bare Ru(0001) slab, inhibitor layer of butyltrihydroxysilane (bound by Si(nBu)(OH)3 → SiC4H11O3* + ½ H2), surface cell area 1.57 nm² | RPBE//r2SCAN+rVV10 (remark: r2SCAN+rVV10 missed its lab check on layers' densities and losses) | saturation coverage, until sites run out or further molecules gain over 1.3 eV less than the first: 4.4 molecules per nm²
amorphous SiO$_{2}$ surface with an OH density of 4.1 nm⁻², inhibitor layer of (diethylamino)trimethylsilane (bound by SiMe3(NEt2) + H* → SiC3H9* + C4H11N), surface cell area 1.45 nm² | ωB97M-V//r2SCAN+rVV10 (remark: r2SCAN+rVV10 missed its lab check on layers' densities and losses; one patch of a glass that a learned potential made; the slab has a lower form) | saturation coverage, until sites run out or further molecules gain over 0.5 eV less than the first: 3.4 molecules per nm²
amorphous Al$_{2}$O$_{3}$ surface with an OH density of 7.2 nm⁻², inhibitor layer of pinacolborane (bound by HBpin + H* → BC6H12O2* + H2), surface cell area 1.11 nm² | ωB97M-V//r2SCAN+rVV10 (remark: r2SCAN+rVV10 missed its lab check on layers' densities and losses; one patch of a glass that a learned potential made; the slab has a lower form) | saturation coverage, until sites run out or further molecules gain over 0.6 eV less than the first: 2.7 molecules per nm²
amorphous HfO$_{2}$ surface with an OH density of 6.7 nm⁻², inhibitor layer of butanethiol (bound by BuSH + OH* → C4H9S* + H2O), surface cell area 1.19 nm² | HSE06-D3(BJ)//r2SCAN+rVV10 (remark: r2SCAN+rVV10 missed its lab check on layers' densities and losses; one patch of a glass that a learned potential made) | saturation coverage, until sites run out or further molecules gain over 0.6 eV less than the first: 3.3 molecules per nm²
bare W(110) slab, inhibitor layer of isopropanol (bound by iPrOH → C3H7O* + ½ H2), surface cell area 1.48 nm² | optB88-vdW//r2SCAN+rVV10 (remark: r2SCAN+rVV10 missed its lab check on layers' densities and losses) | saturation coverage, until sites run out or further molecules gain over 1.3 eV less than the first: 4.7 molecules per nm²
bare Mo(110) slab, inhibitor layer of diethyl disulfide (bound by Et2S2 → 2 C2H5S*), surface cell area 1.54 nm² | r2SCAN+rVV10 (remark: this method missed its lab check on layers' densities and losses) | saturation coverage, until sites run out or further molecules gain over 2.1 eV less than the first: 2.6 molecules per nm²
bare Cu(111) slab, inhibitor layer of 1,2-ethanedithiol (bound by ethanedithiol → C2H5S2* + ½ H2), surface cell area 1.48 nm² | rev-vdW-DF2//r2SCAN+rVV10 (remark: r2SCAN+rVV10 missed its lab check on layers' densities and losses) | saturation coverage, until sites run out or further molecules gain over 1.2 eV less than the first: 6.1 molecules per nm²
amorphous Si$_{3}$N$_{4}$ surface with 4.3 NH$_{2}$ nm⁻² and 4.3 NH nm⁻², inhibitor layer of imidazole (bound by imidazole → C3H3N2* + H*, opening a bond of the surface), surface cell area 1.16 nm² | ωB97M-V//r2SCAN+rVV10 (remark: r2SCAN+rVV10 missed its lab check on layers' densities and losses; one more molecule would fit; one patch of a glass that a learned potential made; sensitive to the site; the slab has a lower form; this layer may not form) | saturation coverage, until sites run out or further molecules gain over 0.7 eV less than the first: 1.7 molecules per nm²